Simulation summary

According to PBEsol, calcium substituting for copper (Ca_Cu) in stannite-type Cu₂ZnGeS₄ (substituted fraction x = 1/10) has a substitution energy of -1.54 eV.
At the PBEsol level, antimony substituting for copper (Sb_Cu) in Mg₄CuO₅ (space group I4/mmm, no. 139) (substituted fraction x = 1/5) shows a substitution energy of -0.58 eV.